Simulation summary

## BrCdF15Pd7 in P1
r²SCAN0 results
magnetization M: 0.08 Bohr magnetons per atom

## Ba2SnS4 in Pnma
DFT-r2SCAN results
magnetization M: 0.00 Bohr magnetons per atom

## LiSbO2 in C2/c
DFT-r2SCAN results
magnetization M: 0.00 Bohr magnetons per atom

## Bi2CoMn4 in I4/mcm
DFT-r2SCAN results
magnetization M: 2.33 Bohr magnetons per atom

## F8NiTi in P-421m
r²SCAN+rVV10 results
magnetization M: 0.00 Bohr magnetons per atom

## Y2C2Sb in C2/m
r²SCAN+rVV10 results
magnetization M: 0.00 Bohr magnetons per atom

## FeOF in Pmc21
r²SCAN+U results
magnetization M: 0.00 Bohr magnetons per atom

## HfO48Si15Ti8 in P1
r²SCANh results
magnetization M: 0.00 Bohr magnetons per atom

## GaIrTm in Pnma
DFT-r2SCAN results
remark: 4f moments left out
magnetization M: 0.00 Bohr magnetons per atom

## CeO16Th7 in R-3m
DFT-r2SCAN results
magnetization M: 0.00 Bohr magnetons per atom

## Ti6VZn3Al18 in R-3
DFT-r2SCAN results
remark: the magnetic order is undecided
magnetization M: 0.06 Bohr magnetons per atom

## AgBeGaO3 in R3m
DFT-r2SCAN results
magnetization M: 0.00 Bohr magnetons per atom

## F5ISc2 in P4/mbm
DFT-r2SCAN results
magnetization M: 0.00 Bohr magnetons per atom

## Bi4CrO12W in C2
r²SCAN+U results
magnetization M: 0.00 Bohr magnetons per atom

## Be5CuHf3 in Cmc21
DFT-r2SCAN results
magnetization M: 0.00 Bohr magnetons per atom

## Hf4O13V2 in C2/c
DFT-r2SCAN results
magnetization M: 0.00 Bohr magnetons per atom

## Al3In2SnSr5 in P-6m2
DFT-r2SCAN results
magnetization M: 0.00 Bohr magnetons per atom

## Zr19C16As4 in C2/m
DFT-r2SCAN results
magnetization M: 0.00 Bohr magnetons per atom

## FeMn2Ru5 in P4/mmm
DFT-r2SCAN results
magnetization M: 0.02 Bohr magnetons per atom

## Al8Cl8O7 in Cmm2
r²SCAN+rVV10 results
magnetization M: 0.00 Bohr magnetons per atom

## O4SiV2 in Pnma
DFT-r2SCAN results
remark: the magnetic order is undecided
magnetization M: 0.00 Bohr magnetons per atom

## Ba6Mg2MnHfMo2O18 in I4/mmm
r²SCAN+U results
magnetization M: 0.00 Bohr magnetons per atom

## L21 Ag2InSc
DFT-r2SCAN results
magnetization M: 0.00 Bohr magnetons per atom

## MnN2Ti in R-3m
DFT-r2SCAN results
magnetization M: 0.00 Bohr magnetons per atom